Simulation summary

Ti$_2$VIr$_3$ intermetallic (P4/mmm, tetragonal) by PET-OMAD-S (machine-learned potential) -> c$_{44}$ 79.44 GPa, Hill-averaged Poisson ratio 0.343, aggregate compressional wave velocity V$_P$ 5.043 km s⁻¹, aggregate shear-wave velocity V$_S$ 2.468 km s⁻¹, Θ$_D$ (elastic) 340.9 K
IrNi3Se8 (P-3m1) by PBEsol+DMFT -> max. long-lived d moment (PM state) 0.074 μB, max. instantaneous d moment 1.082 μB, effective mass enhancement 1.109
Lu2Ge2O7 (C2/m), neutral O vacancy (site 2 of 3), 33-atom cell by HISS -> calculated widest DOS gap near the Fermi level E$_F$ 4.987 eV, calculated ε(lowest unoccupied) − ε(highest occupied) 4.987 eV
CaMg5La4 (P4/mmm), (110) surface, 11.1 Å film by hybrid DFT (HSE06) -> work function φ 3.08 eV
Nb$_5$Mo$_4$ intermetallic (I4/mmm, tetragonal), (100) surface, 14.4 Å thick film by DFT-PBEsol -> work function φ 3.99 eV
Ta2NbN3 (P63/mmc), neutral N vacancy (next to 3 Nb and 3 Ta), 48-atom cell by hybrid DFT (HSE06) -> electronic density of states near the Fermi level (within about 0.4 eV) 0.232 states/eV per atom
GeLaPd$_2$Sb (P4/nmm, tetragonal) by PET-OMat-S (machine-learned potential) -> cell volume per atom 21.4 Å3/atom
magnesium zirconium nitride (MgZr$_3$N) (Cmcm, orthorhombic), Ti at the Zr position (15-fold site), 1/18 substitution by hybrid DFT (HSE06) -> electronic density of states near the Fermi level (within about 0.4 eV) 0.451 states/eV per atom
Hf$_5$Mn$_4$Ga intermetallic (P4/mmm, tetragonal), (110) surface, 4.5 Å thick film by hybrid DFT (HSE06) -> work function φ 4.29 eV
ZrHf$_3$TaCo intermetallic (Imm2, orthorhombic) by hybrid DFT (HSE06) -> electronic density of states near the Fermi level (within about 0.4 eV) 0.749 states/eV per atom, spin polarization ratio near the Fermi energy -0.89 %, maximum local spin moment 1.657 μB
Y3CuAl5, (10-10) film, about 12 Å thick (on the ordered crystal's own axes) by hybrid DFT (HSE06) -> work function φ 3.43 eV
Ag2Zn4AlGaSe8 (Amm2) by DFT (r2SCAN) -> cell volume per atom 23.7 Å3/atom
Mo2WPt12 (I4/m) by PET-MAD-S 1.6 (machine-learned potential) -> Θ$_D$ (elastic) 315.3 K
scandium zirconium nitride (ScZr$_4$N) (P$\bar{1}$, triclinic), neutral H interstitial defect, periodic cell with 36 atoms by DFT (r2SCAN) -> maximum host-atom displacement 0.054 Å
RhNi$_7$ intermetallic (Fm$\bar{3}$m, cubic), Pt at the Ni position (next to 10 Ni and 2 Rh), 1/28 substitution by hybrid DFT (HSE06) (remark: doubtful: the cells may be in different spin or electronic states, so their differences needn't come from the stated change) -> electronic density of states near the Fermi level (within about 0.4 eV) 0.337 states/eV per atom, spin polarization ratio near the Fermi energy -23.23 %, net spin magnetization integrated over the cell 27.12 μB, maximum local spin moment 1.081 μB
Cd₈SSeTe₆ (Cm, no. 8), neutral Te vacancy (site 5 of 6), 32-atom supercell, referenced to the pure elements by DFT (LDA) (remark: doubtful: it includes the strain energy of another functional's geometry) -> formation energy E$_f$ 3.05 eV
RhCoPt$_2$ intermetallic (R$\bar{3}$m, rhombohedral), (11$\bar{2}$0) surface, 6.7 Å thick film by PET-OMat-S (machine-learned potential) -> specific surface energy 2.27 J/m²
ordered Zr$_{0.5}$Ti$_{0.5}$N (I4$_1$/amd, tetragonal), neutral Zr antisite on the Ti site, periodic cell with 32 atoms by MS-B86bl -> electronic density of states near the Fermi level (within about 0.4 eV) 0.398 states/eV per atom
calcium magnesium ruthenium oxide (Ca$_2$MgRuO$_6$) (C2/m, monoclinic), Li at the Mg position, 1/4 substitution by DFT (r2SCAN) -> substitution energy E$_{sub}$ 3.08 eV
InSn (Pmmn), (001) surface, 13.4 Å film by DFT (LDA) -> electronic density of states near the Fermi level (within about 0.2 eV) 0.413 states/eV per atom
La$_5$Ir$_2$Sn intermetallic (Fmmm, orthorhombic) by optB88-vdW -> electronic density of states near the Fermi level (within about 0.4 eV) 0.974 states/eV per atom
AsBi$_2$Te (R$\bar{3}$m, rhombohedral), (10$\bar{1}$0) surface, 7.8 Å thick film by HISS -> work function φ 4.57 eV
AsClNbO$_5$Rb (P4/nmm, tetragonal), (100) surface, 6.7 Å thick film by DFT (r2SCAN) -> specific surface energy 0.42 J/m²
InSbTe$_4$ (C2/m, monoclinic), (010) surface, 4.3 Å thick film by DFT-PBEsol -> ionization energy 4.21 eV